Computed values

orthorhombic Mn4VPtC2 (Immm) was studied in DFT-r2SCAN, where its mean distance from Mn to its 2 nearest neighbours equals 1.967 Å.

monoclinic BaSr2Mn2Si4O14 (C2) was studied in DFT-r2SCAN, where its mean distance from Mn to its 2 nearest neighbours equals 1.870 Å.